DFT results

RbKCaPbO4 (P2/m, monoclinic) was studied in DFT (PBEsol), where its harmonic mean of the directional hole effective masses equals 1.302 m_e, its polycrystalline shear modulus in the Voigt-Reuss-Hill approximation equals 40.10 GPa, its Hill-averaged Young's modulus equals 101.8 GPa, its maximum phonon frequency at Γ (simulation cell) equals 446.5 1/cm, its alloy formation enthalpy from the P2/m parent compounds K2CaPbO4 and Rb2CaPbO4 equals 16.17 meV per atom and its Poisson's ratio νH in the Hill approximation equals 0.269.
Within DFT-LDA, NaC2O2 (C2/m) is found to have a harmonic mean of the directional hole effective masses of 2.678 m_e.
Within DFT (PBEsol), Na2S3 (Fdd2, orthorhombic) is found to have a harmonic mean of the directional hole effective masses of 1.981 m_e.
Cs2Na2HfTe4 (C222, orthorhombic) was studied in r2SCAN+D3(BJ), where its harmonic mean of the directional hole effective masses equals 0.913 m_e.